DFT results

Au [Fm-3m]
functional: r2SCAN
mean atoms-in-molecules (AIM) charge on Au: 0.00 e

SnS [P4/nmm]
functional: r2SCAN+rVV10
mean atoms-in-molecules (AIM) charge on Sn: 1.04 e
mean atoms-in-molecules (AIM) charge on S: -1.04 e

Hf3Au4Si2 [P-62m]
functional: r2SCAN
mean atoms-in-molecules (AIM) charge on Hf: 1.74 e
mean atoms-in-molecules (AIM) charge on Au: -1.10 e
mean atoms-in-molecules (AIM) charge on Si: -0.40 e

C11H11ClFeSi [Cc]
functional: r2SCAN+rVV10
mean atoms-in-molecules (AIM) charge on Fe: 0.83 e
mean atoms-in-molecules (AIM) charge on Si: 2.94 e
mean atoms-in-molecules (AIM) charge on C: -0.35 e
mean atoms-in-molecules (AIM) charge on H: 0.08 e
mean atoms-in-molecules (AIM) charge on Cl: -0.79 e

Ge4Hf2V3 [P21/c]
functional: r2SCAN
mean atoms-in-molecules (AIM) charge on Hf: 1.44 e
mean atoms-in-molecules (AIM) charge on V: 0.83 e
mean atoms-in-molecules (AIM) charge on Ge: -1.35 e

Hf3N4Ti [R-3m]
functional: r2SCAN
mean atoms-in-molecules (AIM) charge on Hf: 2.06 e
mean atoms-in-molecules (AIM) charge on Ti: 1.75 e
mean atoms-in-molecules (AIM) charge on N: -1.98 e

AcN6W2Y [C2/c]
functional: r2SCAN
mean atoms-in-molecules (AIM) charge on Y: 2.15 e
mean atoms-in-molecules (AIM) charge on Ac: 2.20 e
mean atoms-in-molecules (AIM) charge on W: 2.46 e
mean atoms-in-molecules (AIM) charge on N: -1.54 e

Am3Mg2O14Sb3 [R-3m]
functional: r2SCAN
mean atoms-in-molecules (AIM) charge on Mg: 1.78 e
mean atoms-in-molecules (AIM) charge on Am: 2.11 e
mean atoms-in-molecules (AIM) charge on Sb: 3.08 e
mean atoms-in-molecules (AIM) charge on O: -1.37 e

Ba6Rh2Ag [P-31m]
functional: r2SCAN
mean atoms-in-molecules (AIM) charge on Ba: 0.87 e
mean atoms-in-molecules (AIM) charge on Rh: -1.86 e
mean atoms-in-molecules (AIM) charge on Ag: -1.42 e

CrV3(PO4)6 [R3]
functional: r2SCAN+U
mean atoms-in-molecules (AIM) charge on Cr: 2.06 e
mean atoms-in-molecules (AIM) charge on V: 2.51 e
mean atoms-in-molecules (AIM) charge on P: 3.91 e
mean atoms-in-molecules (AIM) charge on O: -1.38 e

BaCs2F6Sr [P21/c]
functional: r2SCAN
mean atoms-in-molecules (AIM) charge on Cs: 0.91 e
mean atoms-in-molecules (AIM) charge on Ba: 1.69 e
mean atoms-in-molecules (AIM) charge on Sr: 1.70 e
mean atoms-in-molecules (AIM) charge on F: -0.87 e

Ba2F11Ni2Rb [I4/mmm]
functional: r2SCAN+U
mean atoms-in-molecules (AIM) charge on Rb: 0.95 e
mean atoms-in-molecules (AIM) charge on Ba: 1.74 e
mean atoms-in-molecules (AIM) charge on Ni: 1.72 e
mean atoms-in-molecules (AIM) charge on F: -0.72 e

C12H5N5O2S6 [P-1]
functional: r2SCAN+rVV10
mean atoms-in-molecules (AIM) charge on C: 0.11 e
mean atoms-in-molecules (AIM) charge on H: 0.16 e
mean atoms-in-molecules (AIM) charge on O: -0.51 e
mean atoms-in-molecules (AIM) charge on N: -1.00 e
mean atoms-in-molecules (AIM) charge on S: 0.66 e

Mn8Mo3Nb [P3m1]
functional: r2SCAN
mean atoms-in-molecules (AIM) charge on Nb: 0.82 e
mean atoms-in-molecules (AIM) charge on Mo: 0.04 e
mean atoms-in-molecules (AIM) charge on Mn: -0.12 e

GaPRh2 [P21/c]
functional: r2SCAN
mean atoms-in-molecules (AIM) charge on Rh: -0.30 e
mean atoms-in-molecules (AIM) charge on Ga: 0.58 e
mean atoms-in-molecules (AIM) charge on P: 0.02 e

K3BiSe3 [P213]
functional: r2SCAN+rVV10
mean atoms-in-molecules (AIM) charge on K: 0.80 e
mean atoms-in-molecules (AIM) charge on Bi: 0.88 e
mean atoms-in-molecules (AIM) charge on Se: -1.09 e